Calculated properties

1. diffusion of the pair of substitutional Cu and a vacancy on Rh sites along the Σ5 (310)[001] symmetric tilt grain boundary in CsCl-type RhAl: r2SCAN meta-GGA (remark: not checked against measurements) point-defect segregation energy from bulk RhAl (negative if exothermic) -1.36 eV